the gas-phase dissociation Ga(NH3) → Ga + NH3 by ωB97M-V//ωB97X-D3(BJ) (remark: not checked against measurements) → bond dissociation energy (BDE) at 0 K 0.32 eV